Computed values

Within r²SCAN+rVV10, the (110) facet of tetragonal In5SbTe4 in I4/mmm is found to have a surface energy of 0.39 J/m^2. Within DFT (r2SCAN), tetragonal Ga8Fe17Ta7 in I4mm is found to have a theoretical density of 10.90 g/cm^3, a decomposition energy (negative if stable) of 62 meV per atom, a cohesive energy per atom of 5.06 eV atom⁻¹ and a N(EF) of 0.37 per eV per atom.